diffusion of the pair of substitutional P and a vacancy on Al sites along the Σ11 (113)[1-10] symmetric tilt grain boundary in L12 Al3Sc by RPBE (remark: not checked against measurements) => segregation energy from the same defect in bulk Al3Sc (negative if bound) -0.56 eV
diffusion of the interstitial O along the coincidence interface of Al3Sc(111) with two sheets of graphene, 3:16 surface unit cell match, twist angle 30°, graphene strain 1.8% and 1.8% by r²SCAN+rVV10 (remark: the same calculation in r2SCAN missed its lab check; an idealized interface) => segregation energy from the same defect in bulk Al3Sc (negative if bound) -1.63 eV
diffusion of the interstitial N along the coincidence interface of Al3Sc(111) with Si-terminated 3C-SiC(111), 4:13 coincidence cell, rotation angle 13.9°, SiC strained by 4.1% and 4.1% by r2SCAN (remark: this method missed its lab check; an idealized interface) => segregation energy from the same defect in bulk Al3Sc (negative if bound) -1.87 eV
diffusion of the pair of substitutional S and a vacancy on Al sites along the coincidence interface of Al3Sc(111) with N-terminated WC-type TaN(0001), 1:4 coincidence cell, rotation angle 0°, TaN strained by -1.6% and -1.6% by r2SCAN (remark: this method missed its lab check; an idealized interface) => segregation energy from the same defect in bulk Al3Sc (negative if bound) -1.12 eV